{"compound": "Al", "space_group": "Fm-3m", "system": "cleavage fracture on a (111) plane decorated with Mn_Al substitutional defects, 3.63 Mn per nm² or 1 per 4 primitive cells of the plane, neutral cell, cut between atomic planes 2.30 Å apart", "method": "RPBE on rescaled r2SCAN geometries", "remark": "the same calculation in r2SCAN missed its lab check", "segregation energy per Mn atom from the bulk to the relaxed fracture surface (negative for an embrittler) [eV]": 0.22, "relaxed (W_sep − W_sep,pure)/W_sep,pure [%]": 8.0}